Na<sub>2</sub>MgH<sub>4</sub> (I4/mmm) (wavelength: 248, thickness: 2000, diameter: 50, bias: 3, gap: HSE06, bands: semilocal) was studied in a photodiode's simulation (drift-diffusion, with HSE06's gap and AMSET on r2SCAN's bands), where its quantum efficiency η at λ = 248 nm equals 0.00 % and its bandwidth-efficiency product equals 0.00 GHz.